CuMgAlSe3 (Cm, No. 8) by DFT-PBEsol => energy of formation -0.78 eV per atom
TmAuGe (P6_3mc, No. 186) by DFT-PBEsol => energy of formation -0.80 eV per atom
SnPt4S4Se6 (P3m1, No. 156) by HSE06+D3(BJ) (remark: doubtful: it includes the strain energy of another functional's geometry) => energy of formation -0.46 eV per atom
PbSn2ZnSe4 (P4mm, No. 99) by DFT-PBEsol => energy of formation -0.39 eV per atom